compound, case, functional, Pt-Cl distance (bond that the reaction breaks) [Å], Pt-Cl Mayer bond order (bond that the reaction breaks), H-N distance (bond that the reaction breaks) [Å], H-N Mayer bond order (bond that the reaction breaks), Pt-N distance (bond that the reaction forms) [Å], Pt-N Mayer bond order (bond that the reaction forms)
pre-reactive complex in the gas-phase reaction of PtCl₂(CO)₂ with (CH₃)₂NNH₂ forming Pt(CH₃N(CH₃)NH)Cl(CO)₂ and HCl, spin-zero state, ωB97X-D3(BJ), 2.31, 0.76, 1.02, 0.98, 2.78, 0.00